Computed values

When ordered Ga$_{0.25}$Al$_{0.75}$N in Pm is calculated with PBE, the formation energy from the elements is -1.1 eV per atom.
We ran r2SCAN on a neutral hafnium monovacancy (site 1 of 2) in ordered Hf$_{0.75}$Zr$_{0.25}$O$_{2}$ in P$\bar{4}$2m (24-atom cell, chemical potentials of the pure elements) and found that its defect formation energy is 17.1 eV.
When a (11$\bar{2}$0)-oriented ordered GaAs$_{0.5}$Sb$_{0.5}$ surface in P3m1 (d$_{slab}$ = 10.6 Å) is calculated with PBE, the electron affinity χ is 4.1 eV.
When ordered NaTa$_{0.5}$Nb$_{0.5}$S$_{3}$ in R3 is calculated with LAK, the hole effective mass (harmonic mean over directions) is 1.036 mₑ.
When a neutral Sn vacancy (next to 4 Ge) in SnGe in P-3m1 (32-atom cell, Ge-rich) is calculated with PBEsol, the defect formation energy is 2.4 eV.
We ran PBEsol on the (110) surface of RuTi in Pm-3m (10.7 Å film) and found that its work function φ is 4.6 eV.
We ran r2SCAN on ordered Mg$_{0.5}$Cd$_{0.5}$B$_{2}$H$_{8}$ in Cmm2 and found that its average distance d$_{avg}$ from Cd to the 12 nearest atoms is 2.334 angstrom.
When RhNi4 in Immm is calculated with r²SCAN+rVV10, the near-Fermi-level density of states (DOS, window half-width ≈ 0.4 eV) is 1.118 states/eV per atom, the spin polarisation in the vicinity of the Fermi level is -64.05 % and the largest atomic spin magnetic moment is 0.827 μ_B.